First-principles data

formula; case; theory; remark; lower limit of log10 of the uptake rate on NH-covered TiN over that on HfO2 (250 °C); upper limit of log10 of the uptake rate on NH-covered TiN over that on HfO2 (250 °C)
TiN(111), with a full layer of NH in the places of the next N versus amorphous HfO2 with 6.7 OH per nm²; "initial uptake of MoO2Cl2 after the inhibitor (dimethylamino)trimethylsilane (100 Pa; a layer with a one-molecule gap in each cell wherever it stays), precursor at 10 Pa"; transition-state theory on rev-vdW-DF2//r2SCAN+rVV10 (no better than guessing on published processes); "this method missed its lab check on sticking probabilities; first steps on ideal surfaces, not a film's selectivity; one patch of a glass that a learned potential made; the limits are for a further step that takes 1 s or no time; this approach missed its lab check on selectivity"; -6.5; -3.3